First-principles data

rhombohedral GaInZnO4 (space group #160), Ag on the In site, ordered model, neutral, 2 unpaired electrons by HSE06 hybrid DFT => Ag–O interatomic distance (6 closest O neighbours) 2.20 angstrom, k_stretch(Ag–O) for the 6 nearest O atoms 3.9 eV/Å²